{"formula": "O vacancy with Mg in place of Hf beside it near the interface of amorphous HfO2 on amorphous In2O3", "case": "0.0 Å into the amorphous HfO2 from interface 1", "xc": "HISS", "remark": "one site in one model; a metastable level in HSE06; the same calculation in HSE06 missed its lab check", "thermodynamic transition level ε(+2/+1) relative to the valence band maximum of amorphous In2O3 [eV]": 2.22, "thermodynamic transition level ε(+1/0) relative to the valence band maximum of amorphous In2O3 [eV]": 1.60}